Compound & Symmetry & Method & Remark & Result \\
\hline
ScTeCl & Pmmn, no. 59 & DFT-r2SCAN & - & m$_h$* along the heaviest direction 10.66 mₑ; energy separation to the next band at the valence band maximum 1.13 eV; closest approach in energy of the next band to the lowest conduction band in the vicinity of the CBM 0.00 eV; smallest energy separation to the next band among states near the valence band maximum 1.06 eV; avg. in-plane m$_h$* from r2SCAN 0.24 mₑ \\
GaGeTe & R-3m & r2SCAN+rVV10 & - & electron band mass 0.10 mₑ \\
K$_2$NaLi$_2$Bi$_4$ intermetallic & I4/mmm, no. 139 & r2SCAN+rVV10 & - & ΔE$_f$ -0.46 eV per atom \\
Li2Mg2In3P5 & I-4m2 & DD-r2SCANH with spin-orbit coupling & - & DD-r2SCANH minimum direct gap minus fundamental gap 0.00 eV \\
lutetium indium gallium oxide (LuInGa$_2$O$_6$) & Cm, no. 8 & DD-r2SCANH with spin-orbit coupling & - & DD-r2SCANH minimum direct gap minus fundamental gap 0.00 eV \\
rubidium indium molybdenum oxide (RbInMo$_2$O$_8$) & R$\bar{3}$, no. 148 & DFT-HSE06 & - & theoretical energy gap 5.45 eV \\
monoclinic Cu$_2$GeS$_3$ & - & an independent-particle absorption spectrum (r2SCAN, shifted to HSE06's gap) & - & threshold energy hν for an absorption coefficient of 1 per micron 1.24 eV; independent-particle electronic dielectric constant 9.47; long-wavelength birefringence in the independent-particle approximation 0.116; zero-frequency IPA refractive index n(0) 3.08; polarization-dependent absorption edge shift 0.12 eV; theoretical blueshift of the optical absorption onset from the electronic band gap 0.05 eV \\
manganese fluoride (MnF$_4$) & I4$_1$/a, no. 88 & r2SCAN+U & - & K$_0$ 29 GPa \\
Ca2LuAgSe4 & Cmmm & r2SCAN, of the electrons alone, at long wavelengths & - & birefringence 0.036; refractive index n 2.525 \\
Ba3MnN3 & P63/m & r2SCAN+rVV10 & - & calculated density 5.44 g/cm3; energy relative to competing phases -58 meV/atom; cohesive energy 4.39 eV per atom; N(E$_F$) 0.32 per eV per atom \\
bismuth fluoride (BiF$_5$) & I4/m, no. 87 & DFT-r2SCAN & - & theoretical energy gap 2.83 eV \\
CrSiP & C2/m, no. 12 & DFT-r2SCAN & the magnetic order is undecided & largest local moment 0.55 μB; J$_s$ 0.14 T; absolute spin polarisation at the Fermi level 26 %; E(lowest non-FM order) − E(FM) 1 meV per magnetic atom \\